Simulation summary

Calculations on NaIOF4 [I4] with DD-r2SCANH with spin-orbit coupling yield a theoretical bandgap of 10.6 eV.
Calculations on NaScS2 [R-3m] (start: r²SCAN) with GW (G0W0@r2SCAN) yield a theoretical bandgap of 3.4 eV.
Calculations on Li2WO4 [P2_1/c] with HSE06 hybrid DFT yield a theoretical bandgap of 4.7 eV. In experiments on Li2WO4 (R-3), the optical gap is 4.1 eV (direct allowed Tauc fit, UV-Vis Kubelka-Munk Tauc plot).
Calculations on Zn(CN)(NH2) [Pmc21] with r2SCAN+rVV10 yield a theoretical bandgap of 3.5 eV.
With HSE06 with spin-orbit coupling, we obtain for 3R-ZrCl2 a theoretical bandgap of 1.4 eV.
With r2SCAN meta-GGA, we obtain for ZrPdSb [P6_3mc] a theoretical bandgap of 0.0 eV.
With r2SCAN+rVV10, we obtain for InBi [I4/mmm] a theoretical bandgap of 0.0 eV.
With HSE06 hybrid DFT, we obtain for TaI2ClF6 [Cc] a theoretical bandgap of 2.4 eV.
With r2SCAN meta-GGA, we obtain for LaAgPb2 [P4/nmm] a theoretical bandgap of 0.0 eV.
With DD-r2SCANH with spin-orbit coupling, we obtain for SbSBr [Pnma] a theoretical bandgap of 2.5 eV. In experiments on SbSBr (Pnma), the band gap is 2.22 eV (SbSI type).
With HSE06 hybrid DFT, we obtain for Pb2InI5 [I4/mcm] a theoretical bandgap of 2.4 eV.
Calculations on KAuSe2 [P4/mbm] with HSE06 hybrid DFT yield a theoretical bandgap of 1.6 eV.
With HSE06 hybrid DFT, we obtain for ThCu2P2 [P-3m1] a theoretical bandgap of 0.4 eV.
With HSE06 hybrid DFT, we obtain for CsBi3S5 [Pnma] a theoretical bandgap of 2.0 eV.
With r2SCAN meta-GGA, we obtain for CaReB4 [Cmmm] a theoretical bandgap of 0.0 eV.
Calculations on Sr4Bi2O [I4mm] (start: r²SCAN) with GW (G0W0@r2SCAN) yield a theoretical bandgap of 1.9 eV.